Calculated properties

Within r²SCAN, substitutional vanadium on the Zr site in rhombohedral Hf₃Zr₃NbN₈ in R-3m, No. 166 (on 1 of 6 sublattice sites) (remark: doubtful) is found to have an energy of substitution of 1.6 eV.

Ti_Nb in tetragonal NbRuCu in I4mm, No. 107 (on 1 of 9 sublattice sites) was studied in PET-MAD-S 1.6 (machine-learned potential), where its energy of substitution equals -0.6 eV.

K_Nb (8-fold site) in Mn5Si3-type Nb₅Si₃ (on 1 of 20 sublattice sites) was studied in HSE06, where its energy of substitution equals 7.0 eV.

Within LDA, F_O (next to 2 Al and 2 Ga) in orthorhombic CuGa₃Al₂O₈ in Imm2, No. 44 (on 1 of 16 sublattice sites) (remark: doubtful: it includes the strain energy of another functional's geometry) is found to have an energy of substitution of 1.3 eV.

Zn substituting for Ga (site 1 of 2) in Sr2AgGa3 in Fmmm (1 in 18) was studied in SevenNet-l3i5 (machine-learned potential), where its energy of substitution equals 0.4 eV.

Mg_Zn (next to 4 Ru and 8 Zn) in monoclinic RuAg₂Zn₅ in C2/m, No. 12 (on 1 of 20 sublattice sites) was studied in HSE06, where its energy of substitution equals 0.1 eV.

Within HSE06, Rh substituting for Co in MgIrCoAl in F-43m (1 in 8) is found to have an energy of substitution of -1.9 eV.

Bi substituting for Te in Pb2SnSe2Te in P-3m1 (1 in 4) was studied in mBEEF (remark: doubtful), where its energy of substitution equals 1.4 eV.